{"compound": "a Si vacancy near the interface of SiO2 on Si0.75Ge0.25(001) strained to Si", "system": "3.5 Å into the Si0.75Ge0.25 from interface 1, at a site bonded to 1 Ge + 3 Si", "method": "DFT (r2SCAN)", "remark": "one site in one model; shallow levels aren't counted; a nearby site is lower; a lower state of another sort isn't counted; includes a wider rearrangement of the stack", "equilibrium charge state with EF = E_VBM of Si0.75Ge0.25 [e]": 0.00, "stable defect charge state at EF = EC of Si0.75Ge0.25 [e]": -2}
{"compound": "near-interface V_Ge for HfO2/SiO2 on Si0.75Ge0.25(001) with the in-plane lattice constant of Si", "system": "3.1 Å into the Si0.75Ge0.25 from interface 4, the lower (001) face of Si0.75Ge0.25 against SiO2, at a site bonded to 2 Ge + 2 Si", "method": "hybrid DFT (HSE06)", "remark": "one site in one model; shallow levels aren't counted", "equilibrium charge state with EF = E_VBM of Si0.75Ge0.25 [e]": 1, "stable defect charge state at EF = EC of Si0.75Ge0.25 [e]": -2}
{"compound": "Zn on Si's site near the interface of pseudomorphic Si0.75Ge0.25 on Si(001)", "system": "2.0 Å into the Si from interface 1, at a site bonded to 4 Si", "method": "HISS", "remark": "one site in one model; shallow levels aren't counted", "equilibrium charge state with EF = E_VBM of Si0.75Ge0.25 [e]": 0.00, "stable defect charge state at EF = EC of Si0.75Ge0.25 [e]": -2}